## an O vacancy with added 2 H near the interface of amorphous SiO2 on amorphous InGaZnO4, 1.6 Å into the amorphous SiO2 from interface 1
HISS results
remark: one site in one model; includes a wider rearrangement of the stack; its depth differs with its charge; not checked against measurements
−ΔE for the capture of 2 free H atoms, with q = +2 before and after capture: 5.90 eV
total detachment energy of 2 H to free atoms, Fermi level at the conduction band edge of amorphous InGaZnO₄: 5.90 eV

## an O vacancy with added 2 H near the interface of amorphous Al2O3 on amorphous InGaZnO4, 0.4 Å into the amorphous Al2O3 from interface 2
r²SCAN results
remark: one site in one model; not checked against measurements
−ΔE for the capture of 2 free H atoms, with q = 0 before and after capture: 4.35 eV